| formula | symmetry | case | functional | remark | result |
|---|---|---|---|---|---|
| SnMoSe3Te | - | isolated sheet | PBEsol | - | average nearest-neighbor distance 2.589 angstrom; z_max − z_min of the atomic positions 3.516 angstrom; a-axis lattice constant 3.428 angstrom; b lattice parameter 6.699 angstrom; mean bond length between the Sn site and its 6 nearest neighbours 2.833 angstrom |
| ordered Sc0.8Al0.1In0.1N | P4/m | +1.5% shear strain between [110] and [001] | PBEsol | - | average nearest-neighbor distance 2.175 angstrom; minimum distance from Sc to its nearest neighbors 2.154 angstrom; maximum distance from Sc to its first-shell neighbors 2.304 angstrom |
| ilmenite-type cobalt metastannate | - | on the lattice of MnSnO3 | r2SCAN | - | average nearest-neighbor distance 2.074 angstrom; mean bond length between the Co site and its 6 nearest neighbours 2.199 angstrom |
| CuGaF4 | Cmmm | on the lattice of CuInF4 | PBEsol | doubtful | average nearest-neighbor distance 2.027 angstrom; mean bond length between the Ga site and its 6 nearest neighbours 2.024 angstrom |
| In3Ga4AlAs8 | Pm | on the lattice of In3Ga4AlP8 | PBE | - | average nearest-neighbor distance 2.419 angstrom; mean bond length between the As site and its 4 nearest neighbours 2.460 angstrom |
| Si6O | P-31c | on the lattice of Ge6O | PBEsol | - | average nearest-neighbor distance 2.419 angstrom; mean radius of the first coordination shell around the silicon site 2.419 angstrom |
| Sn2SSe | P4/mmm | on the lattice of Ge2SSe | PBEsol | - | average nearest-neighbor distance 2.728 angstrom; mean bond length between the Sn site and its 6 nearest neighbours 2.729 angstrom |
| tantalum vanadium molybdenum selenide TaVMo2Se8 | - | isolated sheet | PBE | - | average nearest-neighbor distance 2.531 angstrom; z_max − z_min of the atomic positions 3.352 angstrom; a-axis lattice constant 6.723 angstrom; b lattice parameter 11.70 angstrom; mean bond length between the V site and its 6 nearest neighbours 2.515 angstrom |
| Hf3N2O3 | Cmc2_1 | on the lattice of Ti3N2O3 | PBEsol | - | average nearest-neighbor distance 1.930 angstrom; mean bond length between the Hf site and its 6 nearest neighbours 2.008 angstrom |
| LaYAl2O6 | R32 | +1.5% biaxial strain in the (10-10) plane | PBE | doubtful: the cells may differ in a second way, such as a distortion that only some of them made, so their differences needn't come from the stated change | average nearest-neighbor distance 2.008 angstrom; minimum distance from La to its nearest neighbors 2.399 angstrom; maximum distance from La to its first-shell neighbors 2.492 angstrom; (10-10) out-of-plane strain -0.950 % |
| Ru (ruthenium metal) | - | +3% biaxial strain in the (10-10) plane, other dimensions held | PBE | - | average nearest-neighbor distance 2.720 angstrom; minimum distance from Ru to its nearest neighbors 2.720 angstrom; maximum distance from Ru to its first-shell neighbors 2.801 angstrom |
| Bi5SbSeTe8 | - | isolated sheet, +1% biaxial strain in its plane | r2SCAN | - | average nearest-neighbor distance 3.074 angstrom; z_max − z_min of the atomic positions 7.441 angstrom; minimum distance from Bi to its nearest neighbors 3.057 angstrom; maximum distance from Bi to its first-shell neighbors 3.258 angstrom |
| ZrSSe | - | isolated sheet, on the lattice of SnSSe | PBE | - | average nearest-neighbor distance 2.625 angstrom; z_max − z_min of the atomic positions 2.989 angstrom; mean bond length between the Zr site and its 6 nearest neighbours 2.649 angstrom |
| ordered W0.25Mo0.75S1.5Se0.5 | P-6m2 | +2.25% uniaxial strain along [11-20], other dimensions held | PBE+D3(BJ) | - | average nearest-neighbor distance 2.433 angstrom; minimum distance from S to its nearest neighbors 2.405 angstrom; maximum distance from S to its first-shell neighbors 2.421 angstrom |
| Ga | Cmce | -2.4% uniaxial strain along [010], other dimensions held | PBEsol | - | average nearest-neighbor distance 2.466 angstrom; minimum distance from Ga to its nearest neighbors 2.466 angstrom; maximum distance from Ga to its first-shell neighbors 2.759 angstrom |
| YTe (yttrium monotelluride) | P-6m2 | +2.25% biaxial strain in the (0001) plane, other dimensions held | PBE | - | average nearest-neighbor distance 3.153 angstrom; minimum distance from Y to its nearest neighbors 3.153 angstrom; maximum distance from Y to its first-shell neighbors 3.153 angstrom |
| magnesium manganese fluoride MgMnF4 | Cmmm | on the lattice of MgCoF4 | PBEsol | - | average nearest-neighbor distance 1.963 angstrom; mean bond length between the Mn site and its 6 nearest neighbours 2.062 angstrom |
| Sr2HfTiO6 | Amm2 | -2.4% biaxial strain in the (010) plane, other dimensions held | PBEsol | - | average nearest-neighbor distance 2.052 angstrom; minimum distance from Sr to its nearest neighbors 2.611 angstrom; maximum distance from Sr to its first-shell neighbors 2.989 angstrom |
| Hf3S4Se2 | P-3m1 | +1.5% biaxial strain in the (0001) plane, other dimensions held | PBE+D3(BJ) | - | average nearest-neighbor distance 2.577 angstrom; minimum distance from Se to its nearest neighbors 2.677 angstrom; maximum distance from Se to its first-shell neighbors 2.677 angstrom |
| cadmium tin oxide CdSn3O4 | - | isolated sheet | PBEsol | - | average nearest-neighbor distance 2.201 angstrom; z_max − z_min of the atomic positions 2.246 angstrom; a-axis lattice constant 5.547 angstrom; mean bond length between the Cd site and its 4 nearest neighbours 2.177 angstrom |
| 1T-titanium(IV) selenide | - | -3.6% biaxial strain in the (0001) plane, other dimensions held | PBE+D3(BJ) | - | average nearest-neighbor distance 2.513 angstrom; minimum distance from Ti to its nearest neighbors 2.513 angstrom; maximum distance from Ti to its first-shell neighbors 2.513 angstrom |
| SnP2S6 | - | isolated sheet, +1% biaxial strain in its plane | PBE | - | average nearest-neighbor distance 2.114 angstrom; z_max − z_min of the atomic positions 3.378 angstrom; minimum distance from Sn to its nearest neighbors 2.626 angstrom; maximum distance from Sn to its first-shell neighbors 2.626 angstrom |
| Sn3S4Se2 | - | isolated sheet, +1.5% uniaxial strain in its plane, at right angles to a shortest lattice vector, other dimensions held | PBEsol | - | average nearest-neighbor distance 2.604 angstrom; z_max − z_min of the atomic positions 3.246 angstrom; minimum distance from Sn to its nearest neighbors 2.574 angstrom; maximum distance from Sn to its first-shell neighbors 2.712 angstrom |
| NbSeTe | P-3m1 | on the lattice of MoSeTe | PBE+D3(BJ) | - | average nearest-neighbor distance 2.639 angstrom; mean bond length between the Nb site and its 6 nearest neighbours 2.675 angstrom |
| SnBiSbTe4 | - | sheet, +1% biaxial strain in its plane | PBEsol | - | average nearest-neighbor distance 3.045 angstrom; z_max − z_min of the atomic positions 11.01 angstrom; minimum distance from Sb to its nearest neighbors 2.956 angstrom; maximum distance from Sb to its first-shell neighbors 3.210 angstrom |
| intermetallic Ca3Pb | Pm-3m | +2% biaxial strain in the (110) plane, other dimensions held | r2SCAN | - | average nearest-neighbor distance 3.569 angstrom; minimum distance from Ca to its nearest neighbors 3.569 angstrom; maximum distance from Ca to its first-shell neighbors 3.640 angstrom |
| ordered Sn0.25Ge0.625Si0.125 | P3m1 | +2.25% shear strain between [11-20] and [1-100] | PBEsol | - | average nearest-neighbor distance 2.514 angstrom; minimum distance from Si to its nearest neighbors 2.485 angstrom; maximum distance from Si to its first-shell neighbors 2.590 angstrom |
| ordered W0.25Mo0.75S2 | Imm2 | +1.6% biaxial strain in the (010) plane, other dimensions held | PBE+D3(BJ) | - | average nearest-neighbor distance 2.411 angstrom; minimum distance from S to its nearest neighbors 2.409 angstrom; maximum distance from S to its first-shell neighbors 2.419 angstrom |
| MnRh2Sn | Fm-3m | on the lattice of MnRh2Ge | PBEsol | - | average nearest-neighbor distance 2.595 angstrom; mean bond length between the Sn site and its 8 nearest neighbours 2.595 angstrom |
| BiFeO3 (BFO) | P4mm | +3% biaxial strain in the (001) plane, other dimensions held | rev-vdW-DF2 | - | average nearest-neighbor distance 2.011 angstrom; minimum distance from O to its nearest neighbors 1.838 angstrom; maximum distance from O to its first-shell neighbors 2.019 angstrom |
| intermetallic SnAl2 | Immm | +1.6% biaxial strain in the (010) plane, other dimensions held | PBE | - | average nearest-neighbor distance 2.942 angstrom; minimum distance from Al to its nearest neighbors 2.851 angstrom; maximum distance from Al to its first-shell neighbors 3.263 angstrom |
| hafnium titanium nitride HfTiN | Cmmm | -3% biaxial strain in the (010) plane, other dimensions held | PBE | - | average nearest-neighbor distance 2.095 angstrom; minimum distance from N to its nearest neighbors 2.049 angstrom; maximum distance from N to its first-shell neighbors 2.200 angstrom |